Calculated properties

Task: estimate the DFT-LDA result for Lu5C in R-3m.
Answer: computed bandgap 0.00 eV

Task: estimate the HSE result for monoclinic ordered CaS0.8Se0.2 in No. 12.
Answer: computed bandgap 3.23 eV

Task: estimate the r²SCAN result for cubic Rb2PdCuCl6 in No. 225.
Answer: D_calc 3.912 g/cc, mean nearest-neighbour distance 2.644 angstrom, lattice constant a 9.796 angstrom and average distance from Rb to its 12 nearest neighbors 3.463 angstrom

Q: What does HSE give for FePtSi2 in P4/mmm?
A: The net magnetic moment μ is 0.44 μ_B/atom.

Q: What does r2SCAN+rVV10 give for L12 FePd3 in Pm-3m?
A: The average volume per atom is 14.3 Å3/atom.

Task: estimate the GGA-PBEsol result for rhombohedral RbLi2AsBr6 in No. 148.
Answer: computed direct gap Eg,dir 3.232 eV

Q: What does GGA-PBEsol give for cubic CaCu2In in No. 225?
A: The N(E) within ~0.2 eV of EF is 0.465 states/eV per atom, the mean Fermi speed is 7.251 10⁵ m/s, the isotropic shear modulus μ (Hill approximation) is 23.01 GPa, the Hill-averaged Young's modulus is 62.34 GPa, the single-crystal elastic constant C11 is 102.3 GPa and the single-crystal elastic constant C12 is 56.10 GPa.

Q: What does r²SCAN give for C-type Lu2Si2O7?
A: The average distance from Lu to its 6 nearest neighbors is 2.231 angstrom.